Computed values

Crystal	System	Functional	Remark	Hf-177 isotropic HFCC [MHz]	Axial hyperfine constant b of hafnium-177 with A∥ = a + 2b [MHz]
monoclinic HfO2	N-H pair (N_{O}–H_{i}), charge -1, spin 1/2, on the O site with 3 Hf at a mean 2.08 Å, about C1 symmetry, nucleus: Hf with 7 O at 2.06 to 2.24 Å, 3.38 Å from the atom with the most spin	r2SCAN on HSE06 geometries	hardly checked against measurements for such a metal; this charge is never the stable one; the orbital term is left out, and may be large; the isotropic part lacks core polarization	11.8	-0.88